We ran r²SCAN on HSE06 geometries on the Al-Li pair (Al_{Ga}–Li_{Ga}) in alpha-GaN (charge -1, spin 1/2, about C1 symmetry, nucleus: N with 4 Ga at 1.95 to 1.96 Å, 2.99 Å from the atom with the most spin, the higher in isotropic coupling's size of 2 such) and found that its ¹⁴N quadrupole coupling constant e²qQ/h is 0.22 MHz and its net unpaired spin inside the atomic Voronoi polyhedron is 0.047 electrons.
We ran r²SCAN on HSE06 geometries on an Os substitutional on Si (Os_{Si}) in β-Si3N4 (P63/m) (charge -1, spin 1/2, about Cs symmetry, nucleus: N with 2 Si at 1.66 to 1.68 Å and 1 Os at 2.01 Å, 2.01 Å from the atom with the most spin, mean of 2 alike) and found that its ¹⁴N quadrupole coupling constant e²qQ/h is -1.88 MHz and its net unpaired spin inside the atomic Voronoi polyhedron is 0.075 electrons.
When a vacancy of B next to interstitial H in BN (F-43m) (charge -1, spin 1/2, about Cs symmetry, nucleus: N with 4 B at 1.56 to 1.58 Å, 2.43 Å from the atom with the most spin) is calculated with r²SCAN on HSE06 geometries, the ¹⁴N quadrupole coupling constant e²qQ/h is 0.12 MHz and the net unpaired spin inside the atomic Voronoi polyhedron is 0.041 electrons.
When the N-vacancy pair (N_{P}–V_{Ga}) in zinc-blende GaP (F-43m) (charge -2, spin 1/2, about C1 symmetry, nucleus: N with 3 Ga at 1.91 Å, part of the defect, 4.11 Å from the atom with the most spin) is calculated with r²SCAN on HSE06 geometries, the ¹⁴N quadrupole coupling constant e²qQ/h is -3.41 MHz and the net unpaired spin inside the atomic Voronoi polyhedron is 0.003 electrons.